| compound | space group | system | functional | volume per atom [Å³ per atom] |
|---|---|---|---|---|
| ordered Mg0.75Zn0.25S | Cmmm, No. 65 | pressurized to 6 GPa | PBE | 17 |